Computed values

With HSE06-D3(BJ)//r²SCAN+rVV10, we obtain for the etch step *Zn + *SH + HCl(g) → *Zn-Cl + H2S(g) (HCl turning SH into H2S; once the site has reacted with 1 HCl) on bare zinc-blende ZnS(110) (1.22 nm² cell) (remark: not checked against measurements; a better way to the gas may need less; the product is barely a minimum) an energy of the desorbed gaseous product relative to its adsorbed state of 0.25 eV.

With HSE06-D3(BJ)//r²SCAN+rVV10 with a CCSD(T) cluster correction, we obtain for the etch step (*O)2SiF2 + HF(g) + H2O(g) → (*O)SiF3 + *OH + H2O(g) (HF breaking the Si-O back bond, with H2O as the proton's relay; once the site has reacted with 2 HF) on bare α-quartz SiO2(0001), closed by siloxane bridges (1.44 nm² cell) (remark: not checked against measurements; a better way to the gas may need less) an energy required to desorb the volatile reaction product of 0.54 eV.